{"formula": "La6Rh3Pd", "sg": "P21/m", "xc": "PBEsol", "bulk elastic modulus [GPa]": 50}
{"formula": "SrSc7Cr8Te8O48", "sg": "P-1", "xc": "r2SCAN+U", "bulk elastic modulus [GPa]": 167}
{"formula": "HfTiN", "sg": "Imma", "xc": "r2SCAN", "bulk elastic modulus [GPa]": 192}
{"formula": "ilmenite CdSnO3", "sg": "R-3", "xc": "r2SCAN+rVV10", "bulk elastic modulus [GPa]": 157, "expt.": "CdSnO3 (phase not stated): bulk modulus 185 GPa"}
{"formula": "YCuIn", "sg": "P-62m", "xc": "r2SCAN", "bulk elastic modulus [GPa]": 83}
{"formula": "LiHf4N5", "sg": "I4/m", "xc": "r2SCAN", "bulk elastic modulus [GPa]": 245}
{"formula": "BaGe7P12", "sg": "R-3", "xc": "r2SCAN+rVV10", "bulk elastic modulus [GPa]": 32}
{"formula": "Ti5GeSi2", "sg": "Cmcm", "xc": "r2SCAN", "bulk elastic modulus [GPa]": 145}
{"formula": "Cu2NiMnO4", "sg": "P2/m", "xc": "r2SCAN+U", "bulk elastic modulus [GPa]": 159}
{"formula": "Zr4Zn2N", "sg": "Fd-3m", "xc": "r2SCAN+rVV10", "bulk elastic modulus [GPa]": 139}
{"formula": "monoclinic NaSbS2", "xc": "r2SCAN", "bulk elastic modulus [GPa]": 26}
{"formula": "2H-CuScO2", "sg": "P63/mmc", "xc": "r2SCAN", "bulk elastic modulus [GPa]": 150}
{"formula": "Mg(ClO4)2", "sg": "P2_1/c", "xc": "r2SCAN+rVV10", "bulk elastic modulus [GPa]": 38}
{"formula": "Ta3NbSe2", "sg": "P4mm", "xc": "r2SCAN+rVV10", "bulk elastic modulus [GPa]": 86}
{"formula": "LaRh3Sb2", "sg": "C2/m", "xc": "r2SCAN", "bulk elastic modulus [GPa]": 138}
{"formula": "HfZr2N", "sg": "Cmc2_1", "xc": "r2SCAN", "bulk elastic modulus [GPa]": 139}